At the hybrid DFT (HSE06) level, a neutral Ge vacancy (site 2 of 4) in CoNi7Ge4 in Pm (24-atom cell, from the pure elements) (remark: doubtful: it includes the strain energy of another functional's geometry) shows a formation energy E_f of 2.69 eV.
According to rVV10, neutral Cu at an interstitial site in rhombohedral PbGa2Br6 in R3 (supercell size: 36 atoms, reference: pure elements) has a formation energy E_f of 2.00 eV.